Calculated properties

SevenNet-l3i5 (machine-learned potential) predicts that Bi1 Cl6 In1 Na2 (R3) has a bulk modulus of 15 GPa.